Calculated properties

Formula, Space group, Functional, Calculated direct band gap [eV]
trigonal S2Se2SnZr, P-3m1, WC, 0.763